{"compound": "YScIn2N4", "space_group": "I-4m2", "system": "(100) facet, slab thickness = 11.8 Å", "method": "PBEsol", "conduction band minimum below the vacuum level [eV]": 3.1}
{"compound": "Na3H2I", "space_group": "Immm", "system": "(010) facet, slab thickness = 9.4 Å", "method": "PBEsol", "conduction band minimum below the vacuum level [eV]": 1.2}